{"formula": "tetragonal sodium boride (NaB3)", "sg": "P4/mbm", "case": "Nb atom occupying a B lattice site", "xc": "r2SCAN, against HSE06's band edges", "donor CTL below the CB minimum [eV]": 0.96, "deepest defect level measured from the nearest band edge [eV]": 0.58}